InGaAlP3 (P3m1) was studied in GW (G₀W₀@LDA), where its calculated energy band gap equals 1.86 eV.